First-principles data

SOGGA run on tavorite LiFeSO4F, Te atom occupying a S lattice site, 1/4 substitution (remark: doubtful: the moment doesn't fit the electron count, so bands are partly filled on this k-mesh) finished: calculated widest DOS gap near the Fermi level E_F = 0.850 eV, calculated HOMO-LUMO gap = 0.000 eV